compound & symmetry & method & field gradient Vzz (Pd) [×10²¹ V/m²] & field gradient's asymmetry (Pd) & quadrupole coupling size (Pd) [MHz] & highest NQR line (Pd) [MHz] \\
\hline
Y-Pd-Cu compound Y$_3$PdCu$_3$ & Imm2 & r²SCAN & 8.38 & 0.61 & 134 & 37.7 \\